Calculated properties

* Ir3In7 (space group Im-3m, cubic): r²SCAN volume 21.1 Å³/atom
* KPbTbBr6 (space group P-31c, trigonal): r²SCAN+rVV10 volume 36.7 Å³/atom